{"compound": "W6MoSi14N28(0001) slab", "space_group": "R3", "method": "r2SCAN+rVV10", "surface formation energy [J m-2]": 0.2}
{"compound": "SrNd2Ga2O7", "space_group": "P42/mnm", "method": "r2SCAN", "atomic volume [Å^3/atom]": 13}
{"compound": "Bi2ZnO4", "space_group": "P42/mbc", "method": "r2SCAN+rVV10", "E_form [eV/atom]": -1.4}
{"compound": "W2SiSe6", "space_group": "Aem2", "method": "r2SCAN", "E_form [eV/atom]": -0.6}
{"compound": "Sr7Al4O12Te", "space_group": "P4/mmm", "method": "r2SCAN", "shear modulus [GPa]": 71, "E-modulus [GPa]": 175}
{"compound": "Sc3GaAs4", "space_group": "P-43m", "method": "r2SCAN", "density ρ [g/cm^3]": 3.87, "formation energy with respect to competing phases [meV/atom]": 451, "cohesion energy [eV/atom]": 4.16}
{"compound": "Zr5Ir3Au7(010) slab", "space_group": "Cmcm", "method": "r2SCAN", "surface formation energy [J m-2]": 1.7}
{"compound": "CdSe3I2", "space_group": "P-1", "method": "r2SCAN", "calculated direct gap Eg^dir [eV]": 2.06}